DFT results

In3GaTe2Se2 in Pm; DFT (LDA) (remark: doubtful: it includes the strain energy of another functional's geometry); mixing energy relative to In3GaSe4 and In3GaTe4 in the R3m structure 8.464 meV per atom
CeCoGeH in P4/nmm, (101) surface, 10.4 Å film; DFT-HSE06; VBM depth below vacuum 3.96 eV
Ag7Cu2 intermetallic in R-3, (10-11)-oriented surface, 8.3 Å thick film; DFT-r2SCAN; ⟨dNN⟩ 2.641 angstrom; slab thickness between the outermost nuclei 7.825 angstrom; smallest interatomic separation 2.460 angstrom
PdAu2Zn2 in R-3m; DFT-PBEsol (remark: without LO-TO splitting); top zone-centre optical mode 186 cm^-1
IrCo2AgAl4 in R-3m; DFT-r2SCAN; E_f -0.44 eV per atom
S5 Se1 Sn2 V1 in Cm, isolated sheet, 1 monolayer; rVV10 (remark: doubtful); VBM depth below vacuum 6.12 eV
NiO in R-3m, Te substituting for Ni, 1 in 14; DFT-PBEsol; calculated ε(lowest unoccupied) − ε(highest occupied) 0.000 eV
Tl2AlF5 in Cmcm, Zn substituting for Tl, 1 in 8; DD-r²SCANH (remark: doubtful); calculated largest gap near EF 3.872 eV
Mg2 S2 Se1 Zn1(100) slab in Cmc2_1, 11.9 Å thick film; HISS; VBM depth below vacuum 6.97 eV
SrYO2I in I4mm; DFT-r2SCAN; mean atomic volume 22.7 Å³ per atom
NiTa2O6 in P42/mnm, V substituting for Ni, 1 in 4; DFT-r2SCAN; total spin magnetic moment of the cell 8.946 μ_B; largest local spin magnetic moment μ_spin 2.180 μ_B
zirconium oxide Zr3O, slab model of the (10-10) surface, ~8 Å thick, outermost O replaced by S; DFT (LDA); vacuum work function 3.20 eV
skutterudite PrFe4As12; DFT-PBEsol; unit cell dimension a 8.212 angstrom [experiment: a = 8.312 Å (filled skutterudite)]
Sr3Mg2Au3Sn intermetallic in Amm2; DFT-HSE06; calculated electronic band gap 0.00 eV
Ge2 Hf1 O8 Si1 in Pm, neutral germanium monovacancy (site 1 of 2), calculated in a cell of 48 atoms; DFT-PBEsol (remark: doubtful: the moment doesn't fit the electron count, so bands are partly filled on this k-mesh); total spin magnetic moment of the cell 2.488 μ_B; largest local spin magnetic moment μ_spin 0.354 μ_B
manganese cobalt germanide Mn2CoGe in F-43m, rhodium-for-cobalt substitution, 1 of 8 replaced; DFT-r2SCAN (remark: doubtful: the run may have ended in a false, metastable or unconverged electronic or spin state); unit cell dimension a 5.930 angstrom; mean dopant–neighbour distance over the 8 closest atoms 2.675 angstrom
cubic zirconium nitride, palladium-for-zirconium substitution, 1 of 16 replaced; r²SCAN+rVV10 (remark: doubtful); ΔE_sub 4.70 eV
nickel tin antimonide NiSnSb2 in P3m1, (11-20)-oriented surface, 8.2 Å thick film; DFT-PBEsol; density of electronic states g(E) within roughly 0.2 eV on either side of the Fermi level 0.456 states/eV per atom
NbAu2 in P6/mmm, Zn substituting for Au, 1 in 18; DFT-PBEsol; ΔE_sub 0.04 eV
TiVW intermetallic in P4/nmm, (100)-oriented surface, 7.7 Å thick film; DFT (LDA) (remark: doubtful: it includes the strain energy of another functional's geometry); E_surf 2.93 J/m²
magnesium cadmium zinc telluride Mg2Cd2ZnTe5 in Cm, neutral magnesium-on-zinc antisite defect, calculated in a cell of 40 atoms; DD-RSH-CAM; calculated largest gap near EF 2.367 eV; calculated ε(lowest unoccupied) − ε(highest occupied) 2.367 eV
Ag5Cu3 intermetallic in P-4m2, neutral silver monovacancy (site 3 of 4), supercell of 32 atoms, under copper-rich conditions; SevenNet-0 (machine-learned potential); E_form 0.73 eV
rubidium manganese iodide Rb2MnI6 in Fm-3m, (111)-oriented surface, 12.8 Å thick film; DFT-HSE06; largest local spin magnetic moment μ_spin 3.997 μ_B
β-antimony tetroxide(001) slab in C2/c, 3.9 Å thick film; GAM; E_surf 0.64 J/m²
Pt3Au2Cu4 in C2/m, (100) surface, 16.0 Å film; DFT-PBEsol; vacuum work function 4.98 eV
titanium niobium silicide Ti3Nb3Si4 in Amm2, hafnium-for-titanium substitution (6-fold site), 1 of 9 replaced; DFT-PBEsol; unit cell dimension a 3.463 angstrom; unit-cell edge length b 9.406 angstrom; lattice constant c 9.404 angstrom; mean dopant–neighbour distance over the 6 closest atoms 2.649 angstrom; atomic volume change ΔΩ/Ω0 1.008 %
Au1 Br4 Cl2 Cs2 Cu1 in I4/mmm; PET-MAD-S 1.6+D3(BJ) (machine-learned potential) (remark: without LO-TO splitting); top zone-centre optical mode 383 cm^-1
AlGa intermetallic in Amm2, magnesium-for-aluminum substitution (next to 8 Al and 2 Ga), 1 of 15 replaced; DFT-PBEsol; ΔE_sub 0.02 eV
chromium nitride (CrN) in I4/mmm, hydrogen-for-nitrogen substitution, 1 of 16 replaced; DFT-PBEsol; unit cell dimension a 2.881 angstrom; lattice constant c 4.028 angstrom; mean dopant–neighbour distance over the 6 closest atoms 2.031 angstrom; atomic volume change ΔΩ/Ω0 -1.128 %
sodium beryllium phosphide NaBeP in P-6m2, (11-20)-oriented surface, 20.1 Å thick film; DFT (LDA) (remark: doubtful: it includes the strain energy of another functional's geometry); E_surf 1.08 J/m²
Ba2SnBi2 intermetallic in P4/mbm, (100)-oriented surface, 16.8 Å thick film; DFT-HSE06; vacuum work function 3.04 eV
magnesium palladium fluoride MgPdF6 in R-3, (10-10)-oriented surface, 4.3 Å thick film; r²SCAN+D3(BJ)-ATM; CBM depth below vacuum 8.08 eV